First-principles data

According to rev-vdW-DF2, Ge1 Sb2 Se2 Te2 (space group R3m) has a volume of 28.5 Å³ per atom. At the rev-vdW-DF2 level, C1 S2 Ti2 (space group I4/mmm) shows a volume of 17.4 Å³ per atom.